DFT-HSE06 run on zinc-blende gallium monophosphide, F_P center, q = +2, F displaced from the lattice site after relaxation finished: distance r(F–Ga) to the 2 nearest Ga atoms adjacent to F or to its site before relaxation = 2.06 Å, F–Ga bond-stretching force constant k (2 closest Ga among the neighbours of F and of its original site) = 1.3 eV/Å², distance r(F–Ga) to the 3rd–4th nearest Ga (counting atoms neighbouring F or its initial position) = 3.29 Å, longitudinal spring constant between fluorine and its 3rd through 4th nearest gallium atoms among the neighbors of its relaxed and initial positions = -0.5 eV/Å²